compound	space group	case	functional	remark	result	experimental value
Ge3 Si3 Ta2 Ti1(001)	C2	film thickness 20.0 Å	DFT (PBEsol)	-	surface energy per unit area 2.40 J m-2	-
As4 Ge1 Sn1 Zn2(100)	I-4	film thickness 8.6 Å	DFT (PBEsol)	-	electron affinity χ 4.67 eV	-
C1 Si2 Sn1(100)	Fmm2	film thickness 12.8 Å	HSE06 hybrid DFT	doubtful: it includes the strain energy of another functional's geometry	surface energy per unit area 1.05 J m-2	-
RhCo8	I4/mmm	-	HSE06 hybrid DFT	-	theoretical band gap 0.00 eV	-
Cs2GeAs2	Ibam	S substituting for As, 1 in 12	DFT (PBEsol)	-	energy of substitution -0.48 eV	-
Ga1 Mn1 Ru1 Ta1	F-43m	neutral point defect Mn_Ru, 32-atom supercell	r2SCAN meta-GGA	-	average DOS within approximately ±0.4 eV of the Fermi level 0.528 states/eV per atom; degree of spin polarisation around E_F -76.61 %; net spin magnetisation per cell 8.899 Bohr magnetons; maximum spin magnetic moment on a single atom 3.165 Bohr magnetons	-
ZrRuAl	P-62m	(10-10) surface, 21.0 Å film	MS-B86bl	-	workfunction 3.78 eV	-
Co1 La1 O6 Po1(11-20)	P312	film thickness 5.2 Å	DFT (PBEsol)	-	net magnetic moment μ 0.22 μB/atom	-
Fe1 Pd8(100)	I4/mmm	film thickness 8.2 Å	DFT (PBEsol)	-	workfunction 4.80 eV	-
Au3 Ni2 Pd1 Sn6	P-3m1	-	PET-OMat-S (machine-learned potential)	-	elastic stiffness c44 37.57 GPa; Poisson's ratio from the Hill-averaged bulk and shear moduli 0.358; longitudinal sound velocity v_l (polycrystalline) 3.480 km/s; aggregate shear-wave velocity V_S 1.637 km/s; Debye characteristic temperature from elastic data 199.4 K	-
Ag1 In1 Se1 Te1(010)	Cc	film thickness 8.8 Å	WC	-	theoretical band gap 1.08 eV	-
Al8 Ga1 In3 Y4	I4/mmm	-	DFT-LDA	-	average DOS within approximately ±0.4 eV of the Fermi level 0.368 states/eV per atom	-
Co1 Cu1 Pt2	I4/mmm	-	PET-OMat-S (machine-learned potential)	-	arithmetic mean of the Voigt and Reuss shear moduli 76.74 GPa; VRH-averaged elastic modulus E 202.7 GPa; elastic stiffness c11 257.8 GPa; elastic stiffness c12 158.4 GPa; elastic stiffness c13 154.4 GPa; elastic stiffness c33 247.4 GPa	-
Sc5SiSe4	I4/m	(100) surface, 12.8 Å film	HSEsol	-	theoretical band gap 0.00 eV	-
Cu13 Pd2	P-1	-	r2SCAN meta-GGA	-	cell length a 5.696 Å; unit-cell edge length b 5.790 Å; cell parameter along the c axis 6.283 Å	-
Al1 Ga1 O2 Sr6	Fm-3m	-	MACE-MPA-0 (machine-learned potential)	-	heat of formation -1.24 eV/atom	-
Ca1 N1 O2 Ta1	I4/mcm	point defect W_Ta, on 1 of 8 sublattice sites	HSE06 hybrid DFT	doubtful: a missing or small moment may come from starting with too little spin, or none	theoretical maximum bandgap in the neighbourhood of the Fermi energy 1.838 eV; net spin magnetisation per cell 0.000 Bohr magnetons; maximum spin magnetic moment on a single atom 0.000 Bohr magnetons	undoped Ca1 N1 O2 Ta1 (perovskite, Pnma): band gap = 2.4 eV
C2 Ca1 Rh1 Ru1	I-4m2	point defect Mn_Ru, on 1 of 5 sublattice sites	r2SCAN meta-GGA	-	average DOS within approximately ±0.4 eV of the Fermi level 0.357 states/eV per atom	-
CoPt4Cu5	P-1	(001) surface, 11.3 Å film	r2SCAN meta-GGA	-	workfunction 5.04 eV	-
CsScMnBr6	P312	-	r2SCAN meta-GGA	-	net magnetic moment μ 0.56 μB/atom	-
Cu1 Hf4 Zn1(101)	P4/mcc	film thickness 3.9 Å	DFT (PBEsol)	-	average DOS within approximately ±0.2 eV of the Fermi level 1.395 states/eV per atom	-
ScZrN2	P4/mmm	(110) surface, 4.5 Å film	r2SCAN meta-GGA	-	surface energy per unit area 1.58 J m-2	-
Mg5 Zn1(11-20)	P-6m2	film thickness 9.4 Å	HSE06 hybrid DFT	doubtful	average DOS within approximately ±0.2 eV of the Fermi level 0.356 states/eV per atom	-
Pb6CdTe7	I4/mmm	Ga substituting for Pb (site 2 of 3), 1 in 12	r2SCAN meta-GGA	-	theoretical occupied-unoccupied gap 0.000 eV	-